DFT results

Calculations on interstitial Na in InP (charge +1) with HSE yield an on-site force constant of Na (in any direction) of 5.7 eV/Å².